Computed values

Task: estimate the LDA linear response result for YFe<sub>2</sub>Co<sub>3</sub> (P6/mmm) (transition: Curie).
Answer: Curie-Weiss temperature from linear response 1486 K, spin-wave bandwidth (linear response) 764 meV and linear-response spin-wave stiffness constant 434 meV Å²

Task: estimate the r2SCAN linear response result for Ba2CrRuO6 (No. 186) (transition: Curie).
Answer: Curie-Weiss temperature from linear response -997 K and spin-wave bandwidth (linear response) 218 meV

Q: What does PBE linear response give for Mn2Co4InSb (P4/mmm) (transition: Curie)?
A: The Curie-Weiss temperature from linear response is 798 K, the spin-wave bandwidth (linear response) is 563 meV and the linear-response spin-wave stiffness constant is 635 meV Å².

Q: What does r2SCAN linear response give for Rb2Cr3S4 (Cm) (transition: Néel)?
A: The Curie-Weiss temperature from linear response is -891 K, the spin-wave bandwidth (linear response) is 123 meV and the magnon velocity v<sub>m</sub> calculated by the linear-response method is 33.9 km/s.

Q: What does r2SCAN linear response give for MnFeVO<sub>5</sub> (C2/c) (transition: Néel)?
A: The Curie-Weiss temperature from linear response is -599 K.

Task: estimate the PBE+U linear response result for AgCrF<sub>5</sub> (C2/c) (transition: Curie).
Answer: Curie-Weiss temperature from linear response -146 K, spin-wave bandwidth (linear response) 226 meV and linear-response spin-wave stiffness constant 309 meV Å²

Q: What does r2SCAN linear response give for FeRuF<sub>6</sub> (P2<sub>1</sub>/c) (transition: Néel)?
A: The Curie-Weiss temperature from linear response is -395 K.

Q: What does r2SCAN linear response give for RbNiF4 (Pmma)?
A: The Curie-Weiss temperature from linear response is -131 K.

Task: estimate the r2SCAN linear response result for Mn<sub>3</sub>NiN (P4/mmm) (transition: Curie).
Answer: Curie-Weiss temperature from linear response -141 K, spin-wave bandwidth (linear response) 339 meV and linear-response spin-wave stiffness constant 824 meV Å²

Q: What does PBE+U linear response give for RbCoF<sub>4</sub> (P4/mmm) (transition: Néel)?
A: The Curie-Weiss temperature from linear response is -491 K, the spin-wave bandwidth (linear response) is 72 meV and the magnon velocity v<sub>m</sub> calculated by the linear-response method is 29.7 km/s.

Q: What does r2SCAN linear response give for Ba<sub>3</sub>Ir<sub>2</sub>O<sub>9</sub> (R-3m) (transition: Néel)?
A: The Curie-Weiss temperature from linear response is -522 K, the spin-wave bandwidth (linear response) is 91 meV and the magnon velocity v<sub>m</sub> calculated by the linear-response method is 47.5 km/s.

Task: estimate the r2SCAN linear response result for CaMn<sub>2</sub>As<sub>2</sub> (I4/mmm) (transition: Néel).
Answer: Curie-Weiss temperature from linear response -2844 K

Q: What does r2SCAN linear response give for CsMnO<sub>2</sub> (I-42d) (transition: Curie)?
A: The Curie-Weiss temperature from linear response is 617 K and the spin-wave bandwidth (linear response) is 200 meV.

Q: What does r2SCAN linear response give for Mn<sub>3</sub>GaAs (P4/nmm) (transition: Néel)?
A: The Curie-Weiss temperature from linear response is -635 K.

Task: estimate the r2SCAN linear response result for wurtzite CoO (P6<sub>3</sub>mc).
Answer: Curie-Weiss temperature from linear response -372 K
Experimentally, CoO (MgO type, Fm-3m) has a Curie-Weiss temperature of -330 K.

Task: estimate the PBE linear response result for MnRuAs (P-62m) (transition: Curie).
Answer: Curie-Weiss temperature from linear response 472 K

Task: estimate the r2SCAN linear response result for MnTe (P4/nmm) (transition: Néel).
Answer: Curie-Weiss temperature from linear response -1832 K, spin-wave bandwidth (linear response) 114 meV and magnon velocity v<sub>m</sub> calculated by the linear-response method 34.6 km/s
Experiment gives MnTe (phase not stated) a Curie-Weiss temperature of -690 K (hexagonal layer magnetic ion lattice).

Q: What does r2SCAN linear response give for ThFeSbN (P4/nmm)?
A: The Curie-Weiss temperature from linear response is -534 K.

Q: What does r2SCAN linear response give for HgMn<sub>4</sub>Te<sub>4</sub> (I4/mmm) (transition: Néel)?
A: The Curie-Weiss temperature from linear response is -1840 K, the spin-wave bandwidth (linear response) is 114 meV and the magnon velocity v<sub>m</sub> calculated by the linear-response method is 34.4 km/s.

Task: estimate the r2SCAN linear response result for LiOsBrF<sub>5</sub> (P4/n) (transition: Néel).
Answer: Curie-Weiss temperature from linear response -92 K, spin-wave bandwidth (linear response) 14 meV and magnon velocity v<sub>m</sub> calculated by the linear-response method 5.4 km/s

Task: estimate the r2SCAN linear response result for LiFeCl<sub>3</sub> (Amm2) (transition: Curie).
Answer: Curie-Weiss temperature from linear response -52 K, spin-wave bandwidth (linear response) 21 meV and linear-response spin-wave stiffness constant 45 meV Å²

Task: estimate the r2SCAN linear response result for MnRuO<sub>4</sub> (P2<sub>1</sub>/c) (transition: Néel).
Answer: Curie-Weiss temperature from linear response -556 K

Task: estimate the r2SCAN linear response result for Li<sub>3</sub>Mn<sub>2</sub>P<sub>2</sub>F (Imm2).
Answer: Curie-Weiss temperature from linear response -3717 K

Task: estimate the PBE linear response result for Ba<sub>3</sub>Mn<sub>2</sub>Ni<sub>4</sub>P<sub>6</sub> (I4/mmm) (transition: Néel).
Answer: Curie-Weiss temperature from linear response -2225 K